Calculations on the etch step (*Ge)(*GeH)2GeH + NF2(g) → (*Ge)(*GeH)2Ge• + NHF2(g) (NF2• taking H) on H-Ge(110) surface with each top Ge atom singly terminated (1.36 nm² cell) with RPBE//r2SCAN+rVV10 (remark: not checked against measurements) yield a reactant adsorption energy (negative if bound) of 0.07 eV, a reaction energy from separated reactants to separated products of -0.25 eV, an energy of the adsorbed products relative to the separated reactants of -0.23 eV and a desorption energy of the gas-phase product of -0.02 eV.

Calculations on the etch step ClF3(g) → ClF2 (on 1 S and 1 Zn) + F (on 1 Zn) (ClF3 breaking its Cl-F bond) on zb-ZnS(110), bare (1.22 nm² cell) with rev-vdW-DF2//r2SCAN+rVV10 (remark: not checked against measurements) yield an adsorption energy before reaction (negative if bound) of -1.18 eV and a reaction energy from the separated reactants to the product of -1.43 eV.